With PET-OMat-S (machine-learned potential), we obtain for Sn₃Pb₃S₂Se₄ (space group C2) (+0.5% biaxial strain in the (010) plane) a volume per atom of 28.2 Å³/atom.

With r2SCAN, we obtain for Cd3PbSe4 (space group R3m) (remark: without LO-TO splitting) a maximum zone-center phonon frequency (no LO-TO splitting) of 192 cm-1.

Calculations on the V-Mo-Ti-Cr compound V₆Mo₃TiCr₂ (space group Immm) with HSE03 yield a D(E) averaged from about 0.4 eV below to about 0.4 eV above E_F of 0.901 states/eV per atom and an enthalpy of mixing ΔH_mix from the Fm-3m end members V₂MoCr and V₂MoTi of -4.173 meV per atom.

Calculations on Al2NP (space group Pmn21) with PBEsol (remark: doubtful: the gap is so narrow that the bands may be crossed or inverted) yield a calculated energy gap of 0.14 eV.

With N12, we obtain for ordered Cd₀.₆Hg₀.₄S₀.₈Te₀.₂ (space group Imm2) (at 1 GPa) (remark: without LO-TO splitting) a maximum zone-center phonon frequency (no LO-TO splitting) of 276 cm-1.

With r2SCAN+rVV10, we obtain for the Co-Pt compound Co₂Pt (space group P-3m1) a calculated energy gap of 0.00 eV.

With MACE-MPA-0 (machine-learned potential), we obtain for the Lu-Sc-Ti-Co compound LuScTiCo₃ (space group C2/m) a compression modulus of 108 GPa.

With PET-OMat-S (machine-learned potential), we obtain for La2PtTe (space group R-3m) a volume per atom of 31.4 Å³/atom.

With PBEsol, we obtain for ordered Mg₀.₂Hg₀.₈S₀.₆Te₀.₄ (space group R3m) (remark: without LO-TO splitting) a maximum zone-center phonon frequency (no LO-TO splitting) of 281 cm-1.

Calculations on LiYCu4 (space group F-43m) with rSCAN yield a formation energy of -0.18 eV atom⁻¹.

Calculations on BCl₃ (space group P6₃/m) with PET-OMat-S+D3(BJ) (machine-learned potential) (remark: without LO-TO splitting) yield a maximum zone-center phonon frequency (no LO-TO splitting) of 920 cm-1.

Calculations on the Sr-Pd compound SrPd (space group Cmcm) with AM05 yield a D(E) averaged from about 0.2 eV below to about 0.2 eV above E_F of 0.285 states/eV per atom and an average electron speed at the Fermi level of 3.504 10⁵ m/s.